Computed values

## Ge₃As₄ (P-43m)
PBEsol+D3(BJ) results
B0: 62 GPa

## GaSb₃STe₂Se₃ (Cm)
PBE+D3(BJ) results
formation enthalpy: -0.20 eV atom⁻¹

## PtNi₃Ge₂Si₂ (Pm), ε_biax = +0.5% in the (100) plane
DFT (PBE) results
maximum first-shell Pt–neighbour separation r_max: 2.906 angstrom
relative change in the (100) interplanar spacing: -0.491 %

## ZnSe, ε_biax = +3.6% in the (001) plane
WC results
harmonic average of the effective mass of holes over crystal directions: 0.206 mₑ
E_strain: 11.19 meV/atom
half-trace of the in-plane stress tensor (compression negative): 2.101 GPa
experiment: unstrained ZnSe (zincblende, F-43m): hole mass = 0.6 m_e

## Li₂PtF₆ (P4₂/mnm), +3% biaxial strain parallel to (001), zero out-of-plane strain
DFT (PBEsol) results
static relative permittivity: 7.1

## HfSnO₄ (P2₁2₁2)
DFT (PBEsol) results
mean atomic volume: 12.0 Å3/atom

## GaAlB₂N₄ (P3m1), at a pressure of 2 GPa
revPBE+D3(BJ) results
mean atomic volume: 9.5 Å3/atom

## Y₃Si₆N₁₁ (P4bm), ε_biax = +0.5% in the (001) plane
DFT (PBEsol) results
E_strain: 0.613 meV/atom
half-trace of the in-plane stress tensor (compression negative): 1.806 GPa